Computed values

## Bi3Pd2 (#167)
r²SCAN+rVV10 results
spectral width of the indefinite-permittivity range: 0.00 eV
average imaginary part of the interband relative permittivity (800–2500 nm): 73

## Sc6Cu5Zn (Cmmm)
r²SCAN results
spectral width of the indefinite-permittivity range: 0.00 eV
average imaginary part of the interband relative permittivity (800–2500 nm): 22

## Zn2Au4Hf (#166)
r²SCAN results
spectral width of the indefinite-permittivity range: 0.00 eV
average imaginary part of the interband relative permittivity (800–2500 nm): 52

## NiLuC2 (#38)
r²SCAN results
spectral width of the indefinite-permittivity range: 0.78 eV
average imaginary part of the interband relative permittivity (800–2500 nm): 6.3